{"compound": "trigonal NiTeS", "space_group": "P3m1", "system": "2D sheet, 1 layer thick", "method": "rVV10", "cleavage energy [J m-2]": 0.9}
{"compound": "triclinic scandium thiophosphate", "space_group": "P-1", "system": "2D sheet, 1 layer thick", "method": "rVV10", "cleavage energy [J m-2]": 0.3}
{"compound": "monoclinic Sn3TaSSe7", "space_group": "Pm", "system": "2D sheet, thickness of 2 layers", "method": "optB88-vdW", "cleavage energy [J m-2]": 0.4}
{"compound": "monoclinic Pd2SeS3", "space_group": "Pc", "system": "2D sheet, 1 layer thick", "method": "r²SCAN+rVV10", "cleavage energy [J m-2]": 0.5}